Calculated properties

revTPSS run on Pb1 S1 Se1 Sn1(11-20) in R3m, film thickness 8.4 Å finished: electron affinity = 3.46 eV
revPBE run on Co1 Ni2 Si6(10-10) in P-3m1, film thickness 6.6 Å finished: computed band gap = 0.00 eV
PBEsol run on N4 Nb1 Zr3 in Pm-3m (remark: doubtful: it includes the strain energy of another functional's geometry) finished: formation energy = -1.76 eV per atom
LDA+U run on Cd2 Te3 Zn1(100) in I-4m2, film thickness 9.0 Å finished: electron affinity = 3.97 eV
PBE run on Bi1 O8 Si2 Ta1 in I-4m2 finished: volume = 11.8 Å³ per atom
PBEsol run on C2 Hf3 N1 in Immm finished: formation energy = -1.41 eV per atom
r2SCAN run on GaAl2P2Sb in P3m1, neutral Sb-on-Ga antisite, 24-atom cell finished: computed gap between filled and empty levels = 0.000 eV
PBE run on calcium magnesium silicide in Pnma (remark: doubtful: it includes the strain energy of another functional's geometry) finished: formation energy = -0.47 eV per atom
optB88-vdW run on Pt2GeSi in Pmn21, (100) surface, 5.5 Å film finished: density of states within about 0.2 eV of the Fermi level = 0.464 states/eV per atom
PBE run on Mg1 S2(11-20) in R-3m, film thickness 21.9 Å finished: electron affinity = 4.18 eV
SevenNet-l3i5 (machine-learned potential) run on Ge7 Si1 in R3 finished: volume = 21.4 Å³ per atom
r2SCAN run on Nb1 Te4 W1 in P-6m2 (remark: doubtful: the average over energy may be far from the value at the Fermi level itself, and can even change the other way) finished: density of states within about 0.4 eV of the Fermi level = 0.441 states/eV per atom